Calculated properties

Bi<sub>2</sub>SeO<sub>6</sub> [Ccce, No. 68] by HSE12s -> computed band gap 3.58 eV
Ir<sub>7</sub>Cd [Fm-3m, No. 225] by SevenNet-0 (machine-learned potential) -> lowest ω<sub>opt</sub>(Γ) (< 0 if imaginary) 47.27 cm⁻¹
NpOI [P4/nmm] by r2SCAN+D3(BJ) (remark: doubtful) -> DOS near E<sub>F</sub> (about ±0.2 eV) 1.014 states/eV per atom, spin polarization ratio near the Fermi energy 100 %
Zr<sub>5</sub>TaGe<sub>4</sub> [P4/m, No. 83], -2% biaxial strain in the (001) plane by rVV10 (remark: doubtful: the k-mesh, or the interpolation on it, may be too coarse) -> DOS near E<sub>F</sub> (about ±0.2 eV) 0.670 states/eV per atom
Fe<sub>4</sub>Ni<sub>5</sub> [I4/m, No. 87] by DFT (PBEsol) -> DOS near E<sub>F</sub> (about ±0.2 eV) 0.969 states/eV per atom, spin polarization ratio near the Fermi energy -59.65 %, highest spin moment of any atom 2.573 μB
Pb<sub>4</sub>CdS<sub>2</sub>Se<sub>3</sub> [R-3m, No. 166] by DFT (r2SCAN) -> average electron effective mass 0.17 m₀
ScZrP2 [Fd-3m] by DFT (PBEsol) -> enthalpy of formation -1.54 eV/atom
Ba2ScAgO4 [P4/mmm] by DFT (r2SCAN) -> enthalpy of formation -2.75 eV/atom
C3H5F5NNb [Pna21] by r2SCAN+rVV10 -> computed band gap 5.10 eV
Pb3GeSe4 [Pm], P1 order by N12 (remark: doubtful: it includes the strain energy of another functional's geometry) -> energy per atom referenced to the Pm atomic arrangement -0.035 meV/atom
Rh<sub>2</sub>Mg<sub>3</sub> [P-3m1, No. 164] by hybrid DFT (HSE06) -> computed band gap 0.00 eV
Co<sub>4</sub>PdCu [P-6, No. 174], -0.8% uniaxial strain along [11-20] by DFT (r2SCAN) -> magnetization M 1.28 Bohr magnetons per atom